First-principles data

Within HSE06, Zr3SiO8 in I-42m is found to have a computed E_g^dir of 5.86 eV.

Within r2SCAN+rVV10 with HSE06 band edges, Fm-3m RbH(100) on Fm-3m NaBr(100) is found to have a valence band lineup (film measured from the substrate) of 1.32 eV and a conduction band lineup (film measured from the substrate) of -0.121 eV.